First-principles data

At the r²SCAN level, vacancy-assisted Cu migration in Ti₂N (P4₂/mnm, tetragonal) (on Ti's site, paired with a vacancy of Ti) shows a local magnetic moment on Cu in the transition state of 0.0 μ_B, a relaxation volume at the saddle point of -4.1 Å³ and a d_min(Cu-N) at the TS of 2.03 angstrom. At the r²SCAN level, vacancy-assisted Cu migration in Zr (P6₃/mmc, hexagonal) (on Zr's site, paired with a vacancy of Zr) shows a μ(Cu) in the lowest-energy state of 0.01 μ_B, a relaxation volume in the lowest-energy state of -22.9 Å³ and a shortest Cu–Zr interatomic distance in the most stable configuration of 3.01 angstrom.